compound & space group & case & functional & remark & energy difference ΔE with respect to the unstrained lattice [meV/atom] \\
\hline
A15 V3Ga & Pm-3n, cubic & +2% biaxial (001) strain at constant perpendicular cell length & PBE & doubtful & 11.61 \\